Calculated properties

rev-vdW-DF2 run on monoclinic BaPb3O4 (No. 6) finished: electron effective mass = 0.39 m₀
r2SCAN+D3(BJ)-ATM run on tetragonal Y2CdZnAs2O2 (No. 115) finished: electron effective mass = 1.32 m₀
optB88-vdW run on triclinic Al3GaPAs2Sb (No. 1) finished: electron effective mass = 0.12 m₀
r2SCAN+rVV10 run on RaAs2O6 (P-31m) finished: electron effective mass = 0.40 m₀
GGA-PBEsol run on monoclinic Sr2ZnPAs (No. 11) (remark: doubtful) finished: electron effective mass = 0.51 m₀
r2SCAN+D3(BJ)-ATM run on monoclinic Ag2GeS3 (No. 9) finished: electron effective mass = 0.16 m₀
TASK run on Ir4Sb4TeS3 (R3) (remark: doubtful) finished: electron effective mass = 0.63 m₀
r²SCAN run on Al3In3Ga2P2As6 (Cm) finished: electron effective mass = 0.10 m₀
rVV10 run on monoclinic Sb6S4Se2Te3 (No. 8) (remark: doubtful: the gap is so narrow that the bands may be inverted) finished: electron effective mass = 0.30 m₀
r²SCAN run on Mg4Zn3CdS8 (P1) finished: electron effective mass = 0.24 m₀
HSE06 run on monoclinic AgGaSeSO8 (No. 8) finished: electron effective mass = 0.49 m₀
r2SCAN+D3(BJ) run on 2H-tin(IV) sulfide (No. 164), two-dimensional (2D) nanosheet, 5-layer finished: electron effective mass = 0.38 m₀